M08-SO predicts that In6AsSb5 (Pmm2) (at the lattice parameters of Ga6AsSb5) has a calculated E_gap of 2.46 eV. HSE06 predicts that DyInCu3Au (R3m) has a calculated E_gap of 0.00 eV. r2SCAN predicts that CdSnBi2 (Fm-3m) has a cell length a of 7.715 Å, a D_calc of 9.390 g/cm3, a ⟨dNN⟩ of 3.341 Å, a minimum distance from Bi to its nearest neighbors of 3.341 Å and a maximum first-shell Bi–neighbour separation r_max of 3.341 Å. HSE06 gives Hf2Zr2RuRh3 (Pm) (Amm2 order with 20% unlike pairs) a DOS within ~0.4 eV of EF of 0.361 states/eV per atom. MACE-MPA-0 (machine-learned potential) gives CoNiAl (I4mm) an E_form of -0.32 eV per atom. MACE-MPA-0 (machine-learned potential) predicts that Ag2ZnSnS4 (silver zinc tin sulfide) (Ama2) has a volume of 23.6 Å³ per atom. rev-vdW-DF2 predicts that MgCN2 (R-3m) has a calculated E_gap of 3.67 eV. r2SCAN gives PdSiTe (Pca21) (+3% biaxial strain in the (100) plane) a volume of 21.1 Å³ per atom.